Computed values

Crystal; Symmetry; Case; Method; Remark; Result; expt.
tetragonal Pt2TiCaGe; I-4m2, tetragonal; -; HISS; -; calculated band-gap energy 0.0 eV; -
RbLaTl2I6; R3; -; PBEsol; -; heat of formation -1.3 eV per atom; -
hexagonal TaB2; P63/mmc, hexagonal; -; RPA@r2SCAN; -; heat of formation -0.7 eV per atom; TaB2 (hexagonal, P6/mmm): formation enthalpy -209.2 kJ/mol, or -0.7227 eV/atom (298 K)
monoclinic Sc2LaCs3S6; Cm, monoclinic; -; PET-MAD-S 1.6+D3(BJ) (machine-learned potential); -; "polycrystalline shear wave velocity 2.553 km/s; Debye temperature from elastic wave velocities 279.4 K"; -
monoclinic OsCs2O2F4; C2/m, monoclinic; -; r2SCANh; -; mean atomic volume 19 Å3/atom; -
Pb3Sn2SeTe4; R-3m; -0.8% biaxial strain in the (11-20) plane; PBEsol; without LO-TO splitting; highest phonon wavenumber at q = 0 (without LO–TO splitting) 138 cm-1; -
orthorhombic Cr2W; Fmmm, orthorhombic; -; rev-vdW-DF2; -; calculated band-gap energy 0.0 eV; -
tetragonal Ti2Zr2GeSi; P4mm, tetragonal; -; r2SCAN; -; heat of formation -0.8 eV per atom; -
orthorhombic Ga2ZnO4; Cmcm, orthorhombic; -; PBEsol; -; calculated direct band gap 1.973 eV; -
chalcopyrite CdSiAs2; I-42d; -; MACE-MPA-0 (machine-learned potential); -; mean atomic volume 25 Å3/atom; -
cubic Co4AgTi; F-43m, cubic; -; r2SCAN; "doubtful; without LO-TO splitting"; highest phonon wavenumber at q = 0 (without LO–TO splitting) 365 cm-1; -
rhombohedral PdCoGe4; R-3m, rhombohedral; biaxial ε_∥ = -3%, (0001) plane; PBEsol; -; "mean density of states in a window of roughly ±0.2 eV centred on E_F 0.345 states/eV per atom; half-trace of the in-plane stress tensor (compression negative) -2.559 GPa"; -
rhombohedral C2GeSi2; R-3m, rhombohedral; -; optB86b-vdW; -; calculated band-gap energy 0.0 eV; -
Fe5Ni; P4/mmm; -3% uniaxial strain along [001]; PET-OMat-S (machine-learned potential); not the ground state; wavenumber of the lowest-lying optical phonon at the Brillouin zone centre (negative if imaginary) 74.32 cm-1; -
monoclinic Ca4TeSI2; P2/m, monoclinic; with the lattice vectors of Ba4TeSI2; PBEsol; -; mean density of states in a window of roughly ±0.2 eV centred on E_F 0.653 states/eV per atom; -
Sr3PBr3; Pm-3m; -; r2SCAN; -; directionally averaged hole effective mass (harmonic mean) 0.454 m₀; -
ScGaAl2N4; Cmmm; at 8 GPa; r2SCAN; -; "maximum first-shell bond length around gallium 2.058 Å; (V − V_0)/V_0 -2.979 %"; -
tetragonal Hf2Nb2GeSi; P4mm, tetragonal; -; PBEsol; -; wavenumber of the lowest-lying optical phonon at the Brillouin zone centre (negative if imaginary) 86.76 cm-1; -
rhombohedral RbBrF2; R-3m, rhombohedral; biaxial ε_∥ = -1.5%, (0001) plane; vdW-DF-cx; -; wavenumber of the lowest-lying optical phonon at the Brillouin zone centre (negative if imaginary) 81.98 cm-1; -
L11 NiCu; R-3m, rhombohedral; -; TM; doubtful; net spin moment 0.0 μ_B/atom; -
rutile SnO2; P42/mnm, tetragonal; under biaxial strain of +1.5% in the (100) plane, other dimensions fixed; r2SCAN; -; wavenumber of the lowest-lying optical phonon at the Brillouin zone centre (negative if imaginary) 138.6 cm-1; -
orthorhombic Al3PdSr; Fmm2, orthorhombic; -; HSE03; -; calculated band-gap energy 0.0 eV; -
cubic PdFe2; Fd-3m, cubic; -; HSE06; doubtful; mean atomic volume 13 Å3/atom; -
monoclinic Ti2Ag4SeSTe4; Cm, monoclinic; -; PBEsol; -; "Voigt–Reuss–Hill shear modulus 7.85 GPa; E_VRH 21.89 GPa; ω_max(Γ) of the simulation cell 368.1 cm-1; Voigt-Reuss-Hill Poisson ratio ν_VRH 0.394; polycrystalline longitudinal sound velocity 2.752 km/s; polycrystalline shear wave velocity 1.152 km/s"; -